With harmonic transition-state theory on rev-vdW-DF2, we obtain for the dissociation of adsorbed CH3C(CH2)C(CH3)CH2O into adsorbed CH3C(CH2)C(CH3)CHO and H on Ru(10-15) (remark: this method missed its lab check on barriers) a log10 of the forward rate constant in s⁻¹ (200 °C) of 6.9, a log10 of the forward rate constant in s⁻¹ (300 °C) of 8.0, a log10 of the forward rate constant in s⁻¹ (400 °C) of 8.8 and a log10 of the backward rate constant in s⁻¹ (300 °C, per site at unit coverages) of -0.1.
With harmonic transition-state theory on r2SCAN+rVV10//rev-vdW-DF2, we obtain for the dissociation of adsorbed BH2N(CH3)2 into adsorbed BHN(CH3)2 and H on Mo(321) (remark: the same calculation in rev-vdW-DF2 missed its lab check on barriers) a log10 of the forward rate constant in s⁻¹ (200 °C) of 12.1, a log10 of the forward rate constant in s⁻¹ (300 °C) of 12.4, a log10 of the forward rate constant in s⁻¹ (400 °C) of 12.5, a log10 of the backward rate constant in s⁻¹ (300 °C, per site at unit coverages) of 6.4 and a log10 of the reaction probability per collision from the gas (300 °C) of 0.0.